{"compound": "one H_N substitutional defect at 0.8 Å depth under the ε-TaN(10-11) surface with N termination", "system": "vacancy formation included, H at the side of the vacancy", "method": "rev-vdW-DF2", "vertical position of H above the clean surface's outermost atoms [Å]": 0.48, "off-center displacement of H [Å]": 2.36, "shortest H–Ta distance [Å]": 1.95, "Bader charge on H [e]": -0.51, "maximum host-atom displacement Δr_max [Å]": 0.14}